Computed values

r2SCAN meta-GGA predicts that Sc3FeGa3Ge2 (P-62m) has a highest spin moment in any atom-centred sphere of 1.63 Bohr magnetons.
r2SCAN meta-GGA predicts that tetragonal Sn3Pt12Ta (P4/mmm, no. 123) has an average volume of tantalum atoms by Bader partitioning of 11.5 Å³, an average volume of platinum atoms by Bader partitioning of 17.2 Å³ and an average volume of tin atoms by Bader partitioning of 13.8 Å³.
r2SCAN meta-GGA gives VMnPd14 (P4/mmm) a first-neighbor distance r(V–Pd) of 2.71 Å, a shortest Pd–Pd distance of 2.72 Å and a first-neighbor distance r(Mn–Pd) of 2.73 Å.
r2SCAN meta-GGA predicts that Y2MnZnC (P4/mmm) has a first-neighbor distance r(Mn–C) of 1.96 Å, a first-neighbor distance r(Y–C) of 2.47 Å and a first-neighbor distance r(Y–Zn) of 3.15 Å.
r2SCAN meta-GGA predicts that tetragonal Ga3Cu4MgSr2 (P-4m2, no. 115) has a modulus of the magnesium nuclear quadrupole coupling e²Qq/h of 3.13 MHz and a highest zero-field quadrupole resonance frequency of the Mg nuclei of 0.940 MHz.
r2SCAN meta-GGA predicts that hexagonal Ni4PrB (P6/mmm, no. 191) has an average volume of praseodymium atoms by Bader partitioning of 17.9 Å³, an average volume of nickel atoms by Bader partitioning of 12.7 Å³ and an average volume of boron atoms by Bader partitioning of 7.9 Å³.
r2SCAN meta-GGA gives orthorhombic BiBaLiS3 (Pnma, no. 62) a modulus of the barium nuclear quadrupole coupling e²Qq/h of 7.70 MHz, a highest zero-field quadrupole resonance frequency of the Ba nuclei of 3.85 MHz, an electric field gradient Vzz at Bi of 3.30 ×10²¹ V/m², a ηQ(Bi) of 0.98, a modulus of the bismuth nuclear quadrupole coupling e²Qq/h of 33.7 MHz and a highest zero-field quadrupole resonance frequency of the Bi nuclei of 5.15 MHz.
r2SCAN meta-GGA gives tetragonal Ir9VNb2 (P4/mmm, no. 123) a Bader partial charge averaged over Nb sites of 1.67 e, a Bader partial charge averaged over V sites of 1.42 e and a Bader partial charge averaged over Ir sites of -0.53 e.